Simulation summary

DFT (LDA) predicts that the (001) surface of Ba3In2Ge4 in C2/m (17.4 Å film) has a near-Fermi-level density of states (DOS, window half-width ≈ 0.2 eV) of 0.234 states/eV per atom.
DFT-r2SCAN predicts that the (10-10) face of trigonal Cu4Al in P-3m1 (film 9.1 angstroms in thickness) has a theoretical Eg of 0.00 eV.
DFT-HSE06 predicts that the (11-20) face of trigonal Rh2Au3Zn4 in P-3m1 (film 8.6 angstroms in thickness) has a near-Fermi-level density of states (DOS, window half-width ≈ 0.2 eV) of 0.254 states/eV per atom.
r2SCAN+SOC predicts that the (10-10) face of hexagonal CaHgSn in P63mc (film 8.3 angstroms in thickness) has a workfunction of 4.09 eV.
DFT-PBEsol predicts that the point defect C_i[0] in monoclinic ScHfZr2N4 in P2/m (vs. pure elements, 32 atoms/cell) has a defect formation energy of 4.55 eV.
r2SCAN+rVV10+SOC gives Ti2NbAl5 in I4/mmm a near-Fermi-level density of states (DOS, window half-width ≈ 0.4 eV) of 0.546 states/eV per atom.
BEEF-vdW gives Mo substituting for Sn in fluorite-type PtSn2 in Fm-3m (1 in 16) (remark: doubtful: it includes the strain energy of another functional's geometry) an energy of substitution of 1.73 eV.
DFT-PBEsol gives the (010) face of orthorhombic CaPd2Sn in Pmmn (film 10.2 angstroms in thickness) a γ_surf of 1.20 J/m^2.